Computed values

Crystal & Symmetry & System & Theory & Specific surface energy [J/m2] \\
\hline
Ca2MgWN4 & Pmn21 & (010) surface, 12.8 Å film & HSE06 & 0.9 \\